{"formula": "HF-loaded (8.1 per nm²) GaN(10-10) with one NH2 bound to each top Ga and one H bound to each top N", "case": "0.99 nm² cell", "xc": "r2SCAN+rVV10", "remark": "from a provisional projection", "average ICOHP of the F-Ga bonds for added F coordinated to 1 Ga [eV]": -5.75, "mean BO(F–Ga) by ICOBI, added F bonded to 1 Ga": 0.51}